Ce on the Hf site (Ce(Hf)) in HfZrO4 in P-1 (ordered phase of the alloy) was studied in DFT (r2SCAN) (remark: this charge state isn't settled), where its shortest Ce–O bond length, q = +2 equals 2.12 Å and its Δr(Ce) from the lattice site, q = +2 equals 0.13 Å.